Simulation summary

rhombohedral CS₁₄ in R-3m, at 1.5 GPa / rVV10 / lowest optical phonon at the zone centre (negative if imaginary): 37.33 cm⁻¹
tetragonal Ta₃Cr₂ in I4/mmm / PET-OMat-S (machine-learned potential) / lowest optical phonon at the zone centre (negative if imaginary): 63.68 cm⁻¹
monoclinic Hg₃In₃As₂PSe₃ in Cm / GGA-PBEsol / lowest optical phonon at the zone centre (negative if imaginary): 28.31 cm⁻¹
tetragonal NiAuAgIn in I-4m2 / r²SCAN (remark: doubtful: differences from other cells or methods may come from unequal k-meshes, smearings or other settings) / lowest optical phonon at the zone centre (negative if imaginary): 104.4 cm⁻¹